Simulation summary

With ωB97X-D3(BJ), we obtain for the gas-phase oxidative addition WCp2 + NH3 → WH(NH2)Cp2 a q(W) (Hirshfeld, reactant 1) of 0.20 e, a length of the nitrogen–hydrogen bond that reacts in the second reactant of 1.01 angstrom, a BO_Mayer(N–H) of the reacting bond in reactant 2 of 1.00 and a Hirshfeld charge of the nitrogen atom in the second reactant of -0.33 e.